{"formula": "amorphous SiO2 with 4.1 OH/nm²", "case": "reaction O-H* + HfCpCl3 → O-Hf(C5H5)Cl2* + HCl (HfCpCl3 = trichloro(cyclopentadienyl)hafnium) at a full inhibitor layer of bis(dimethylamino)dimethylsilane (bound by SiMe2(NMe2)2 + H* → SiC4H12N* + C2H7N; 2.1 per nm²), less one molecule per cell,, surface cell area 1.45 nm², p = 10 Pa", "xc": "transition-state theory on ωB97M-V//r2SCAN+rVV10", "remark": "not checked against measurements; one patch of a glass that a learned potential made; the reference layer relaxed to a lower form; the slab has a lower form; with estimated vibrations", "log10(r_net / s⁻¹) per site at 150 °C, competing reactions neglected": 0.7, "log10(r_net / s⁻¹) per site at 250 °C, competing reactions neglected": 0.3, "log10(r_net / s⁻¹) per site at 350 °C, competing reactions neglected": 0.1}
{"formula": "amorphous InGaZnO4 quenched at 270 K/ps", "case": "O atom (bonded to 2 In and 1 Zn; 3.50 Å from the defect) at an O vacancy (charge +2; the missing O was bonded to 1 In, 2 Ga and 1 Zn; nearest metals Ga at 2.1 Å, In at 2.2 Å, Ga at 2.3 Å, Zn at 2.4 Å and Ga at 3.6 Å)", "xc": "HSE06 on r2SCAN geometries", "remark": "such values missed their lab check; a learned potential made the glass", "¹⁷O QCC (C_Q) [MHz]": 5.70}